Cu substituting for Ru at the Σ7 (321)[-111] symmetric tilt grain boundary in CsCl-type RuAl (1.0 solute atoms per nm²) was studied in r²SCAN, where its shortest Cu-Al distance equals 2.44 Å, its shortest Cu-Ru distance equals 2.72 Å, its Bader charge of the Cu solute equals -1.20 e and its expansion normal to the boundary, relative to the clean one equals -0.03 Å.